DFT results

Formula, System, Functional, Remark, log10(k/s⁻¹) from the adsorbed state at 250 °C
"NH2/OH/NH-terminated amorphous Si2N2O (1.7, 3.4 and 3.4 groups/nm², respectively)", "reaction N-H* + Si2H6 → N-SiH3* + SiH4, A = 1.18 nm², P = 10 Pa", transition-state theory on rev-vdW-DF2//r2SCAN+rVV10, this method missed its lab check on sticking probabilities; its edge-sharing tetrahedra may be unusually reactive; one patch of a glass that a learned potential made; the slab has a lower form; with estimated vibrations, -3.3